Q: What does HSE06 hybrid DFT give for nitrogen substituting for oxygen near the interface of amorphous Al2O3 on amorphous InGa3Zn2O8 (0.7 Å into the amorphous Al2O3 from interface 1, at a site bonded to 3 Al, Fermi level at the VBM of amorphous InGa3Zn2O8, against N2 molecules and O2 molecules) (remark: one site in one model; includes a wider rearrangement of the stack; not converged with the cell's size; not checked against measurements)?
A: The E_f (q = +1) is 3.23 eV.

Q: What does r2SCAN meta-GGA give for interstitial hydrogen in amorphous gallium tin zinc oxide (Ga:Sn:Zn = 1:2:4) (-1 charge state, Ga–OH–Zn hydroxyl, d(Ga–O) = 1.84 Å, d(Zn–O) = 2.04 Å, d(H···O) = 1.68 Å to the next O) (remark: a learned potential made the glass; this method's wavenumbers just missed their lab check)?
A: The ω(O-H), harmonic stretch is 3039 cm⁻¹, the R_O-H is 0.999 Å and the Bader charge on H is 0.61 e.

Q: What does r2SCAN meta-GGA give for BAs (F-43m) ([100] tensile test under a steady hydrostatic tensile preload of 2 GPa, otherwise free to deform, stress and strain zeroed after preloading)?
A: The volume change at 15% tensile strain is 12.2 %, the volume change at 17.5% tensile strain is 14.8 %, the volume change at 20% tensile strain is 17.5 %, the volume change at 22.5% tensile strain is 20.5 %, the volume change at 25% tensile strain is 23.4 % and the volume change at 27.5% tensile strain is 26.2 %.

Task: estimate the PBEsol on rescaled r²SCAN geometries result for an unsupported 0.42-nm-thick nanosheet with (10-10) faces, made of Ni2Al3 (P-3m1) (thickness 4 atomic layers, two Al-terminated surfaces, T = 300 K, I ∥ [0001]) (remark: not checked against measurements; very sensitive to the Fermi level).
Answer: ballistic Landauer conductance per unit width at μ − EF = -0.2 eV 1.14 G₀/nm, ballistic Landauer conductance per unit width at μ − EF = -0.1 eV 0.552 G₀/nm, ballistic Landauer conductance per unit width at μ − EF = +0.1 eV 1.49 G₀/nm and ballistic Landauer conductance per unit width at μ − EF = +0.2 eV 1.83 G₀/nm

Task: estimate the HSE06-D3(BJ)//r²SCAN+rVV10 result for the reaction O-H* + O-GaCl2* → (O)2GaCl* + HCl (later ligand exchange; following O-H* + GaCl3 → O-GaCl2* + HCl; the grafted Ga is bonded to one O and one OH of the surface) on a-SiO2 surface with an areal OH density of 4.1 × 10¹⁴ cm⁻² (periodic cell with a 1.45 nm² cross section) (remark: r2SCAN+rVV10 missed its lab check on barriers; one patch of a glass that a learned potential made).
Answer: energy barrier 1.46 eV

Task: estimate the r2SCAN meta-GGA result for Co_Al in rhombohedral perovskite LaAlO3.
Answer: Bader charge of the Co atom in charge state +2 1.76 e, Bader charge of the Co atom in charge state +1 1.68 e, Bader charge of the Co atom in charge state 0 1.49 e, Bader charge of the Co atom in charge state -1 1.36 e and Bader charge of the Co atom in charge state -2 0.93 e

Q: What does HSE06-D3//r²SCAN+rVV10 give for WCl5 adsorbed on a free monolayer of MoS2, with one top S in 16 missing (coverage 0.72 per nm², reacted: split into WCl4 (unbound) and Cl (on Mo), 1 W-Cl bond opened) (remark: not checked against measurements; other products may be lower)?
A: The adsorption energy with surface reaction, referenced to the gas-phase molecule (exothermic negative) is -1.60 eV.

Task: estimate the HSE06-D3(BJ)//r²SCAN+rVV10 result for the etch step SOCl2(g) → Cl (on 1 Hf) + SOCl (on 1 Hf and 1 O), with the surface's O-Hf formed, and Hf-O parted (SOCl2 breaking its S-Cl bond) on a-HfO2 surface, no adsorbates (lateral cell area of 1.19 nm²) (remark: not checked against measurements; one patch of a glass that a learned potential made).
Answer: intrinsic barrier from the adsorbed state 0.39 eV, transition-state energy relative to the separated reactants -1.08 eV and Eb,rev 1.96 eV

Task: estimate the RPBE//rev-vdW-DF2 result for the reaction Ti(CH3)2Cp2(g) + 1/2 Si2H6(g) → TiSi(s) + 16/7 CpH(g) + 3/2 H2(g) + 4/7 CH4(g) (remark: this method missed its lab check, putting depositions too far uphill).
Answer: electronic energy of reaction -0.02 eV, free energy change of the reaction at 200 °C, 1 bar of each gas -1.92 eV, free energy change of the reaction at 300 °C, 1 bar of each gas -2.29 eV and free energy change of the reaction at 400 °C, 1 bar of each gas -2.65 eV

Task: estimate the DFT-LDA result for wz-AlN:Zn,Ti with 8.33% Zn and 8.33% Ti as percentages of all cation sites (uniform switching path through layered-hexagonal, (0001) film, ε_biax = -1%, one quasirandom Al40Zn4Ti4N48 cell) (remark: the same calculation in r2SCAN+rVV10 missed its lab check; real films switch at far lower fields).
Answer: ideal coercive field from the steepest point of the switching energy profile, forward 34.3 MV/cm and Ec,int from the path's maximum slope, backward direction 33.5 MV/cm

Task: estimate the HSE06 hybrid DFT result for the C_N-O_N complex in w-AlN (charge -1, spin 1/2, about Cs symmetry, nucleus: N with 4 Al at 1.86 to 1.91 Å, 1.9 Å from the atom with the most spin, mean of 2 alike) (remark: this charge is never the stable one).
Answer: PAW-sphere p spin population of the atom 0.021 electrons

Q: What does rev-vdW-DF2 give for nitrogen transfer to the surface (HCN* → CH* + N*) on Si-terminated TaSi2(10-12) with an initial Si adatom density of 7.9 nm⁻² (simulation cell of 1.53 nm² in the surface plane) (remark: not checked against measurements; the surface itself rearranges)?
A: The ΔEr (each adsorbed species calculated separately) is -0.84 eV.

Task: estimate the PBEsol on r²SCAN geometries result for K diffusion via vacancies in RuTi (Pm-3m) (replacing ruthenium, with a ruthenium-site vacancy as its partner) (remark: not checked against measurements).
Answer: impurity–vacancy binding energy (positive if attractive) 0.65 eV

Task: estimate the r2SCAN meta-GGA result for a periodically ordered alloy containing 1 N_P per 8 P lattice sites in InP (F-43m) (F-43m In8P7N cell, zero net charge, (111)[11-2] shear deformation with all other strains free to relax).
Answer: bond distance r_In–P (bond with the largest elongation, shear strain 0%) 2.583 Å, bond distance r_In–P (bond with the largest elongation, shear strain 1.4%) 2.585 Å, bond distance r_In–P (bond with the largest elongation, shear strain 3.5%) 2.590 Å, bond distance r_In–P (bond with the largest elongation, shear strain 7%) 2.598 Å, bond distance r_In–P (bond with the largest elongation, shear strain 10.5%) 2.609 Å and bond distance r_In–P (bond with the largest elongation, shear strain 14%) 2.622 Å

Q: What does r2SCAN meta-GGA give for antipolar orthorhombic (Pbca) Hf0.25Zr0.75O2 with Ba on 6.25% of the cation sites and compensating vacancies on 3.12% of the O sites (stress-free, one quasi-random Zr23Hf7Ba2O62 cell) (remark: not checked against measurements)?
A: The ΔE relative to the polar Pca2_1 phase is -21.0 meV per formula unit.

Task: estimate the r2SCAN meta-GGA result for the Cl-H pair (Cl off-centre on a vacant Ru site and interstitial H) in Ru (P63/mmc) (96-site supercell).
Answer: Cl–H separation in the most stable configuration found 2.37 Å